Calculated properties

We ran WC on SrCa3MgZn3 (space group Fmmm) (remark: doubtful: it includes the strain energy of another functional's geometry) and found that its mixing energy relative to Sr4MgZn3 and Ca4MgZn3 in the I4/mmm structure is 7.959 meV per atom.